First-principles data

compound & system & method & remark & result \\
\hline
the reaction MoCp2Cl2(g) + 2 chd(g) → Mo(s) + 2 C6H6(g) + 2 CpH(g) + 2 HCl(g) & chd: 1,3-cyclohexadiene & r2SCAN+rVV10//rev-vdW-DF2 & this method missed its lab check, putting depositions too far uphill & reaction energy (electronic) 1.11 eV; Δ$_{r}$G at 200 °C, p$_{i}$ = 1 bar for every gas -1.34 eV; Δ$_{r}$G at 300 °C, p$_{i}$ = 1 bar for every gas -1.78 eV; Δ$_{r}$G at 400 °C, p$_{i}$ = 1 bar for every gas -2.22 eV \\
amorphous In-Ga-Zn-O (In:Ga:Zn = 3:1:2) & O atom (bonded to 1 In, 1 Ga and 1 Zn; to 1 In, 1 Ga and 2 Zn without the defect; 2.91 Å from the defect) at an O vacancy holding two H (charge +2; as one H on metal and a hydroxyl; the missing O was bonded to 1 In and 2 Zn; nearest metals Zn at 1.9 Å, Zn at 2.0 Å, In at 2.1 Å, In at 3.3 Å and Ga at 3.4 Å) & HSE06 on r2SCAN geometries & such values missed their lab check; a learned potential made the glass & ¹⁷O quadrupole coupling constant (C_Q) 4.69 MHz \\